Computed values

We ran r2SCAN on PdRh₃La₂Sb₄ (P4̄m2) and found that its CIELAB lightness is 71, its a* (CIELAB colour) is -4, its b* (CIELAB color) is 7 and its CIELAB chroma is 8.

When SnZnTi₄C₂ (P6̄m2) is calculated with r2SCAN, the CIELAB lightness is 74, the a* (CIELAB colour) is 3, the b* (CIELAB color) is 4 and the CIELAB chroma is 5.

When AgPd₄Ca₂Sb₃ (P4̄m2) is calculated with r2SCAN, the CIELAB lightness is 75, the a* (CIELAB colour) is 2, the b* (CIELAB color) is 11 and the CIELAB chroma is 11.

We ran r2SCAN on Zn₈Cu₃La₃ (Immm) and found that its CIELAB lightness is 83, its a* (CIELAB colour) is 0.00, its b* (CIELAB color) is 1 and its CIELAB chroma is 1.

When Y2TiIr2 (C2/c) is calculated with r2SCAN, the CIELAB lightness is 75, the a* (CIELAB colour) is 2, the b* (CIELAB color) is 0.00 and the CIELAB chroma is 2.

We ran r2SCAN on BaScMg2 (P4/mmm) and found that its CIELAB lightness is 79, its a* (CIELAB colour) is -2, its b* (CIELAB color) is 4 and its CIELAB chroma is 4.

We ran r2SCAN+rVV10 on BaPtSb2 (Cmcm) and found that its CIELAB lightness is 73, its a* (CIELAB colour) is 0.00, its b* (CIELAB color) is 2 and its CIELAB chroma is 2.

When Au₈Ag₂Ge (P4/mmm) is calculated with r2SCAN, the CIELAB lightness is 87, the a* (CIELAB colour) is 5, the b* (CIELAB color) is 16 and the CIELAB chroma is 17.

When Al₂TaSc (Pmmm) is calculated with r2SCAN, the CIELAB lightness is 76, the a* (CIELAB colour) is 1, the b* (CIELAB color) is 0.00 and the CIELAB chroma is 1.

When CoScSi₃ (Cmmm) is calculated with r2SCAN, the CIELAB lightness is 73, the a* (CIELAB colour) is -1, the b* (CIELAB color) is -1 and the CIELAB chroma is 2.

When In₄NbTi₅ (P4/mmm) is calculated with r2SCAN, the CIELAB lightness is 77, the a* (CIELAB colour) is 1, the b* (CIELAB color) is 2 and the CIELAB chroma is 2.

When Ba4GeSeBr2 (P2/m) is calculated with r2SCAN+rVV10, the CIELAB lightness is 53, the a* (CIELAB colour) is -4, the b* (CIELAB color) is 6 and the CIELAB chroma is 8.